Calculated properties

We ran DFT (PBEsol) on a hafnium substitutional on tin (HfSn) in rhombohedral CdSnS₃ in R32 (1 in 6) and found that its substitution energy is -3.29 eV.